Computed values

Formula	Symmetry	System	Theory	Remark	Result
wurtzite CoO(0001) with 5.7 bridging OH per nm² (a model of cobalt's native oxide) versus amorphous SiO2 with 4.1 OH per nm²	-	initial uptake of MoCl5 after the inhibitor acetylacetone (enol) (100 Pa; a layer with a one-molecule gap in each cell wherever it stays), precursor at 10 Pa	transition-state theory on HSE06-D3(BJ)//r2SCAN+rVV10 (no better than guessing on published processes)	r2SCAN+rVV10 missed its lab check on sticking probabilities; first steps on ideal surfaces, not a film's selectivity; one patch of a glass that a learned potential made; the slab has a lower form; this approach missed its lab check on selectivity; uptake on SiO2 may be too low; uptake on oxidised Co may be too high	log10(rate on oxidised Co / rate on SiO2) at 250 °C 0.3; log10(rate on oxidised Co / rate on SiO2) at 400 °C 1.1; log10(rate on oxidised Co / rate on SiO2) at 550 °C 1.6
low-density amorphous InGaZnO4 (4.75 g/cm³)	-	In atom (bonded to 4 O; 3.98 Å from the defect) at interstitial H (charge +1; as a hydroxyl; nearest metals Zn at 2.4 Å, Ga at 2.5 Å, Zn at 2.7 Å, Zn at 3.3 Å and Zn at 3.3 Å)	r2SCAN	such values missed their lab check, which had only other elements; a learned potential made the glass; includes a lasting rearrangement of the glass	indium-115 quadrupolar coupling C_Q -92 MHz; EFG asymmetry parameter η 0.54
(2×2)-O_fcc/Ir(111) at θ_O = 0.25	-	C atom (in C6H19N3Si; bonded to 3 H and N; one of 6 alike) of reacted SiH(NMe2)3 (rearranged), adsorbed at a surface density of 0.98 × 10¹⁴ per cm²	PBEsol ΔSCF on r2SCAN+rVV10 geometries	not checked against measurements; other products may be lower	C 1s core-level shift (CLS) referenced to C with 3 H and one N as bonded neighbors in the free SiH(NMe2)3 molecule, corrected by adding the work function of the adsorbate-free surface 0.17 eV
gaseous SeBr2	-	name: selenium dibromide	ωB97X-D3(BJ)	-	ZPVE 0.047 eV
clean (0001) surface of ruthenium	-	surface Ru atom (bonded to 9 Ru, and to C of the adsorbate; level with the adsorbate-free surface's top heavy atom; one of 3 alike) beside the adsorbed product of the step Ru(dmbd)(CO)3 → Ru(dmbd)(CO)2* + CO* (dmbd = 2,3-dimethylbutadiene), adsorbed at a surface density of 0.99 × 10¹⁴ per cm²	RPBE ΔSCF on r2SCAN+rVV10 geometries	its lab check passed, but had no case like this; the product may have lower forms	EB(Ru 3d5/2) (EF = 0, calibrated to one experimental line) 279.60 eV; Ru 3d5/2 binding energy shift relative to the substrate peak -0.39 eV
wet-etch step in which H3PO4 in water breaks the Si-C bond of the SiC or SiCO model cluster Si(OH)3-CH2SiH3	-	extra explicit H2O: 3, etchant: 1 mol/L, mechanism: dissociative	LC-ωPBE-D3(BJ)/SMD//B3LYP-D4	this method missed its lab check; the change with temperature is unreliable	lg(k/s⁻¹) per bond from Eyring theory at 80 °C and c(etchant) = 1 mol/L -10.8; lg(k/s⁻¹) per bond from Eyring theory at 160 °C and c(etchant) = 1 mol/L -8.3
a-HfO2 (6.7 OH/nm²)	-	reaction O-H* + Hf(MeCp)2Me(OMe) → O-Hf(MeCp)2Me* + MeOH (Hf(MeCp)2Me(OMe) = methoxo(methyl)bis(methylcyclopentadienyl)hafnium) at a full inhibitor layer of bis(dimethylamino)dimethylsilane (bound by SiMe2(NMe2)2 + H* → SiC4H12N* + C2H7N; 1.7 per nm²), less one molecule per cell,, surface cell area 1.19 nm²	rev-vdW-DF2//r2SCAN+rVV10	not checked against measurements; one patch of a glass that a learned potential made	apparent barrier (transition state vs. separated reactants) -0.11 eV; surface reaction barrier starting from the adsorbed state 1.11 eV; inhibitor-induced shift in transition-state energy (inhibited minus uninhibited surface, each at its best site) 0.37 eV; ΔE, separated reactants → separated products -0.03 eV
hydroxylated monoclinic ZrO2(-111), with 4.5 bridging OH per nm²	-	reaction O-H* + InMe3 → O-InMe2* + CH4 (first ligand exchange), cell area 1.33 nm²	r2SCAN+rVV10	-	TS bond length of the new H-C bond 1.39 Å; TS bond length of the new In-O bond 3.16 Å; saddle-point distance R(O···H) of the bond broken in the reaction 1.25 Å; saddle-point distance R(In···C) of the bond broken in the reaction 2.41 Å; saddle-point imaginary-mode frequency (lower bound) 1142 cm^-1
a-Al2O3 (7.2 OH/nm²)	-	reaction O-H* + Ru(tmm)(CO)3 → O-Ru(CO)3(tmm·H)* (Ru(tmm)(CO)3 = tricarbonyl(trimethylenemethane)ruthenium) at a full inhibitor layer of ethanol (bound by EtOH + OH* → C2H5O* + H2O; 5.4 per nm²), surface cell area 1.11 nm²	optB88-vdW//r2SCAN+rVV10	not checked against measurements; from a constrained structure, not a true saddle; one patch of a glass that a learned potential made; the slab has a lower form	apparent barrier (transition state vs. separated reactants) 3.97 eV; surface reaction barrier starting from the adsorbed state 4.72 eV; inhibitor-induced shift in transition-state energy (inhibited minus uninhibited surface, each at its best site) 3.58 eV
zirconium tin boride Zr5Sn3B	P63/mcm, No. 193	relaxed using the r2SCAN functional	LAK + Boltzmann transport with a constant mean free path	not checked against measurements	orbital contribution to the transverse MR ratio (3-axis avg., B·λ = 100 T·nm) 4.0 %; orbital contribution to the transverse MR ratio (3-axis avg., B·λ = 1000 T·nm) 67 %; ordinary (orbital) longitudinal magnetoresistance averaged over three axes at a field–mean-free-path product of 100 T nm 1.7 %; ordinary (orbital) longitudinal magnetoresistance averaged over three axes at a field–mean-free-path product of 1000 T nm 20 %
bare TiN(100)	-	reaction [CH3O]* + Ru(tmm)(CO)3 → [CH3O]Ru(tmm)(CO)2* + CO (Ru(tmm)(CO)3 = tricarbonyl(trimethylenemethane)ruthenium) at a full inhibitor layer of trimethoxy(propyl)silane (bound by Si(nPr)(OMe)3 → SiC5H13O2* + CH3O*; 1.7 per nm²), less one molecule per cell,, 1.78 nm² cell	optB88-vdW//r2SCAN+rVV10	not checked against measurements; a spectator ligand has slipped on or left its metal; from a constrained structure, not a true saddle	apparent barrier (transition state vs. separated reactants) 0.28 eV; surface reaction barrier starting from the adsorbed state 1.81 eV
amorphous InGaO_x (In/Ga = 3/1)	-	Ga atom (bonded to 4 O; 3.46 Å from the defect) at interstitial H (charge +1; as a hydroxyl; nearest metals In at 2.4 Å, Ga at 2.7 Å, In at 2.7 Å, In at 2.8 Å and In at 2.9 Å)	r2SCAN	not checked against measurements; a learned potential made the glass; without the cell's charged background, about 0.2 eV higher per unit of positive charge; with the core hole its sign may differ	initial-state Ga 1s binding energy relative to the average for gallium in the defect-free film 0.11 eV; change in the atom's initial-state Ga 1s binding energy on introducing the defect 0.10 eV
mono-F-terminated Si(100)-(2×1) (one F bonded to each dimer atom)	-	etch step F2(g) → F (on a further Si) + F (on a further Si and a further Si), with the surface's Si-Si parted (the first reaction of F2 near the Si-Si back bond of (*Si)SiF3; once the site has reacted with 2 F2), 1.18 nm² supercell	transition-state theory on rev-vdW-DF2//r2SCAN+rVV10	r2SCAN+rVV10 missed its lab check on barriers; a lower path may exist; another bond may react more easily; the saddle may be that of another motion	log10 of the rate in s⁻¹ at which a free site reacts over the barrier with the gas at 1 Torr, 25 °C 1.8; log10 of the rate in s⁻¹ at which a free site reacts over the barrier with the gas at 1 Torr, 250 °C 2.4; log10 of the rate in s⁻¹ at which a free site reacts over the barrier with the gas at 1 Torr, 600 °C 2.8
clean (110) surface of tungsten	-	C atom (bonded to 3 H and C) of intact adsorbed acetic acid, adsorbed at a surface density of 0.88 × 10¹⁴ per cm²	r2SCAN ΔSCF on r2SCAN+rVV10 geometries	not checked against measurements; at best metastable, as a reacted form is lower	ΔBE(C 1s) vs. C bonded to 3 H and C in AcOH(g) after adding Φ of the adsorbate-free surface -1.84 eV; ΔBE_initial(C 1s) vs C bonded to 3 H and C in gas-phase AcOH (adsorbate-free surface WF added) 0.45 eV; final-state relaxation component of the C 1s chemical shift referenced to C bonded to 3 H and C in the free AcOH molecule after adding the work function of the surface without the adsorbate -2.29 eV
amorphous In-Ga-Zn oxide (In:Ga:Zn = 1:1:4)	-	O atom (bonded to 1 In, 1 Ga and 1 Zn; 3.62 Å from the defect) at interstitial H (charge +1; as a hydroxyl; nearest metals Zn at 2.3 Å, Zn at 2.4 Å, Zn at 2.5 Å, Zn at 2.6 Å and In at 2.7 Å)	r2SCAN	not checked against measurements; a learned potential made the glass; without the cell's charged background, about 0.2 eV higher per unit of positive charge; with the core hole its sign may differ	initial-state O 1s binding energy relative to the average for oxygen in the defect-free film 0.02 eV; change in the atom's initial-state O 1s binding energy on introducing the defect 0.21 eV
reactant complex of the gas-phase reaction Al(CH3CH(CH3)O)(CH3)2 + B(OH)(OSiH3)2 → Al(OB(OSiH3)2)(CH3CH(CH3)O)(CH3) + CH4	-	singlet; second reactant: a molecular model of boron's hydroxyl; surface modeled: silica	ωB97M-V//ωB97X-D3(BJ)	not checked against measurements	relative enthalpy at 298 K (vs. separated reactants) -124.1 kJ/mol
amorphous GaZnO_x (Ga/Zn = 5/1)	-	O vacancy holding two H (charge +1; as unbonded H and H on metal; the missing O was bonded to 3 Ga; nearest metals Ga at 1.7 Å, Ga at 2.1 Å, Ga at 2.5 Å, Ga at 3.0 Å and Ga at 3.4 Å)	LAK on r2SCAN geometries	not checked against measurements; a learned potential made the glass; this form is never the stable one in HSE06	second-moment width √M2 of the full In, Ga and H ESR hyperfine envelope 23.4 mT; root-mean-square width of the entire electron spin resonance spectrum arising from indium, gallium and hydrogen hyperfine interactions (neglecting the nucleus that broadens it most) 4.9 mT; PR_spin (fraction of cell, ≈170 atoms) 0.018
2H-WS2	-	complex formed by interstitial hydrogen and interstitial hydrogen, 2H polytype, at the measured lattice, charge 0, C2h symmetry, local vibrational mode: the 2nd highest of 5, mainly a rattling of the whole H2 molecule	RPBE	-	harmonic wavenumber 718 cm^-1
rutile SnO2	P42/mnm	F on O's site next to a vacancy of Sn, charge -2, spin 1/2, about C1 symmetry, nucleus: Sn with 6 O at 1.93 to 2.12 Å, 2.1 Å from the atom with the most spin	r2SCAN on HSE06 geometries	the isotropic part lacks core polarization	isotropic component of the tin-119 hyperfine tensor 178 MHz; axial component b of the tin-119 hyperfine tensor (A∥ = A_iso + 2b) 6.11 MHz
a-SiO2 of ordinary density, built by bond switching, containing one interstitial In atom	-	total cell charge +2, mean over cells of the lowest-energy site	r2SCAN	the glass is a bond-switching model	Bader charge on the In atom 1.50 e; total magnetic moment 1 μ_B
clean 2×1 surface of pseudomorphic Si0.5Ge0.5(001) with the Si in-plane lattice parameter (in-plane strain −2.0%)	-	reaction GeH4(g) → GeH3* + H* (dissociative adsorption) at the two atoms of one dimer (bare Si and bare Si), 2.36 nm² supercell	transition-state theory on r2SCAN+rVV10	this method missed its lab check on barriers; one random arrangement of the alloy	log10 of the rate constant in s⁻¹ from the adsorbed state at 800 °C 10.0; log10 of the rate constant in s⁻¹ from the adsorbed state at 1000 °C 10.4
clean (111) surface of copper	-	Mo atom (in C5MoO5; bonded to 5 C, and to 2 Cu of the surface) of the adsorbed product of the step Mo(CO)6 → Mo(CO)5* + CO*, adsorbed at a surface density of 1.14 × 10¹⁴ per cm²	r2SCAN ΔSCF on r2SCAN+rVV10 geometries	its lab check passed, but had no case like this; its calibration, in a metal, may not carry over; the product may have lower forms; less sure for a transition metal in a compound	EB(Mo 3d5/2) (EF = 0, calibrated to one experimental line) 227.96 eV
gas-phase abstraction Ti(N(CH3)2)4 + H → Ti(CH3NCH2)(N(CH3)2)3 + H2	-	-	PBE0-D3(BJ)//ωB97X-D3(BJ)	the same calculation in ωB97M-V missed its lab check on activation energies	H(TS) − H(separated reactants) at 298 K on the doublet (S = 1/2) surface -5.3 kJ/mol
Σ17 (530)[001] STGB in CsCl-type NiAl	-	-	RPBE	not checked against measurements	interfacial energy of the grain boundary 0.996 J/m2
interstitial N at the coincidence interface of Al-terminated θ-CuAl2(001) with O-terminated α-quartz SiO2(0001)	-	solute at its lowest-energy site, one per 1.08 nm², with SiO2 strained 3.5% and -0.4% to fit a 3:5 surface-cell match at 15° rotation	r2SCAN	an idealized interface, with no sites tried inside the SiO2; the partner has distorted	solute-to-nearest-Al distance for the N solute 1.82 Å; solute-to-nearest-Cu distance for the N solute 2.00 Å; Voronoi cell volume of the N solute 12.2 Å^3
MoBr2(a) → MoBr(a) + Br(a) on the Mo(321) facet	-	-	harmonic transition-state theory on optB88-vdW//rev-vdW-DF2	the same calculation in rev-vdW-DF2 missed its lab check on barriers	log10 of the forward rate constant in s⁻¹ at 200 °C 11.4; log10 of the forward rate constant in s⁻¹ at 300 °C 11.6; log10 of the forward rate constant in s⁻¹ at 400 °C 11.7; log10 of the reverse rate constant in s⁻¹ at 300 °C, per site at unit coverages 9.1
scission of the Si-N bond of Si(NH2)2F-NHSiH3 (a Si3N4 model cluster) by HF2⁻ in aqueous solution	-	4 additional explicit waters, etchant concentration 1 mol/L, associative mechanism, alternative to the lowest-energy path located	ωB97M-V/SMD//B3LYP-D4	this method missed its lab check; ωB97M-V's Si-N barriers are far below those from measured etch rates	maximum Gibbs energy rise from the reactants or any minimum to a later transition state at 25 °C 56.9 kJ/mol
aqueous cleavage of the Si-N bond of Si(OH)3-NH2 (a cluster model of silicon nitride) by acetic acid	-	explicit solvation by 3 further H2O, 1 mol dm⁻³ etchant, by an associative mechanism	B3LYP-D4/C-PCM	this method missed its lab check; ωB97M-V's Si-N barriers are far below those from measured etch rates	Gibbs free energy rise ΔG (25 °C, between the two barrier-defining points of ωB97M-V) 19.2 kJ/mol
zinc-blende AlP	-	substitutional nickel on the aluminum site	DD-RSH-CAM	this charge state isn't settled	nearest-neighbour Ni–P distance, charge state +1 2.37 Å; off-centre displacement of the Ni atom at charge +1 0.07 Å; nearest-neighbour Ni–P distance, charge state 0 2.38 Å; off-centre displacement of the Ni atom at charge 0 0.06 Å; nearest-neighbour Ni–P distance, charge state -1 2.39 Å; off-centre displacement of the Ni atom at charge -1 0.10 Å
a-SiO2 (4.1 OH/nm²)	-	tetrakis(tert-butoxo)hafnium adsorbed on a full inhibitor layer of (dimethylamino)trimethylsilane (bound by SiMe3(NMe2) + H* → SiC3H9* + C2H7N; 2.8 per nm²), surface cell area 1.45 nm²	transition-state theory on r2SCAN+rVV10	not checked against measurements; one patch of a glass that a learned potential made; the slab has a lower form; with estimated vibrations	log10 of the molecular desorption rate constant in s⁻¹ at 150 °C 12.4
pair of neutral Li and Sc atoms in vacuum	-	most stable electronic state found within the spin-unrestricted approach	scalar-relativistic r2SCAN	-	number of spin-up minus spin-down electrons with the atoms 1.3 Å apart 2; number of spin-up minus spin-down electrons with the atoms 1.4 Å apart 2; number of spin-up minus spin-down electrons with the atoms 1.5 Å apart 2; number of spin-up minus spin-down electrons with the atoms 1.6 Å apart 2; number of spin-up minus spin-down electrons with the atoms 1.8 Å apart 2
adsorbed O2 on Si-terminated NbSi2(10-12)	-	-	RPBE//rev-vdW-DF2	the same calculation in rev-vdW-DF2 missed its lab check; some starts fell apart, so it may be short-lived	surface binding energy of the adsorbate, Eb (negative if bound) -1.97 eV; E_f (vs. H2O(g), H2(g)) 2.75 eV